| Compound | Symmetry | experiment | Method | Formation energy [eV/atom] |
|---|---|---|---|---|
| Rh2O3(II)-type Al₂O₃ | - | Al2O3 (α, R-3c): formation enthalpy = -1669.8 kJ/mol (298 K) | r²SCAN | -3.2 |
| Mg3WN4 | Pmn21 | - | r²SCAN | -1.1 |
| Al1 P1 Se4 | I222, no. 23 | - | HSE | -0.5 |
| rock-salt SnTe | Fm-3m | formation enthalpy = -60.7 kJ/mol (298 K) | GGA-PBEsol | -0.3 |
| InAl2As3 | Cc | - | r2SCAN+rVV10 | -0.5 |
| B3 Ca5 Cl1 O9 | C222₁, no. 20 | - | PBE0 | -3.0 |
| Sb3O4F | P2/c | - | r2SCAN+rVV10 | -1.6 |
| Al1 Co4 Mn3 | Im-3m, no. 229 | - | r²SCAN | -0.2 |
| Al2 Fe15 Nd2 | R-3m, no. 166 | - | r²SCAN | 0.0 |
| H2 O2 Sr1 | Pnma, no. 62 | formation enthalpy = -959.4 kJ/mol (298 K) | r²SCAN | -2.0 |